First-principles data

low-cristobalite SiO2(101) carrying 4.9 surface-bound OCH3 species per nm², butanethiol adsorbed, A = 1.63 nm² per cell
functional: transition-state theory on HSE06-D3(BJ)//r²SCAN+rVV10
remark: not checked against measurements
log10 of the first-order rate constant for molecular desorption in s⁻¹ at 150 °C: 12.3